transition-state theory on HSE06-D3(BJ)//r2SCAN+rVV10 run on amorphous Al2O3 with 7.2 OH per nm², reaction O-H* + MoO2Cl2 → O-MoO2Cl* + HCl at a full inhibitor layer of hexafluoroacetylacetone (enol) (bound by Hhfac + OH* → C5HO2F6* + H2O; 2.7 per nm²), less one molecule per cell,, 1.11 nm² cell, gas at 10 Pa (remark: not checked against measurements; one patch of a glass that a learned potential made; the slab has a lower form; with estimated vibrations) finished: log10 of the net rate per site in s⁻¹, ignoring competing reactions (250 °C) = -2.9, log10 of the net rate per site in s⁻¹, ignoring competing reactions (400 °C) = -2.8, log10 of the net rate per site in s⁻¹, ignoring competing reactions (550 °C) = -2.7
r2SCAN+rVV10 run on F adatom on clean GaSb(110), at an adsorbate coverage of 0.63 per square nanometre (remark: a self-trapped state could be lower; the gap nearly closes, so it's sensitive to the cell and method) finished: shortest bond from adsorbate F to surface Ga = 1.79 Å
optB88-vdW//rev-vdW-DF2 run on dissociation of adsorbed N2 into 2 N adatoms on the Al-terminated Al3Ta(110) surface (remark: not checked against measurements) finished: reaction energy (each species adsorbed separately) = -1.74 eV
RPBE run on silicon on Al sites in the NiAl(110) / Ta-terminated WC-type TaN(0001) coincidence interface, area per solute 1.51 nm², supercell with 13:20 surface cells, rotation angle 16.1°, in-plane strains in TaN of 1.5% and -0.6% (remark: not checked against measurements; an idealized interface, with no sites tried inside the TaN) finished: segregation energy from a substitutional site in bulk NiAl (negative if bound) (most stable site) = -0.74 eV